crystal; case; method; remark; result
(SH + H)/Ge(100)-(2×1) (one pair per dimer, all SH on one side of the row); "surface S atom (bonded to H and Ge, and to Zn of the adsorbate; 0.2 Å below the adsorbate-free surface's top heavy atom) beside the adsorbed product of the step S-H* + ZnEt2 → S-ZnEt* + C2H6, adsorbed at an areal density of 0.78/nm²"; r2SCAN+rVV10; the product may have lower forms; "d(S–H) 1.35 Å; d(S–Ge) 2.29 Å; substrate–adsorbate bond distance d(S–Zn) 2.62 Å"
bare hexagonal La2O3(0001); S atom (bonded to H and C, and to La of the surface) of intact adsorbed EtSH, coverage 0.83 per nm²; r2SCAN+rVV10; at best metastable, as a reacted form is lower; "d(S–H) 1.34 Å; d(S–C) 1.83 Å; S–La(surf) bond length 3.20 Å; vertical position with respect to the top non-H surface atom prior to adsorption 2.7 Å"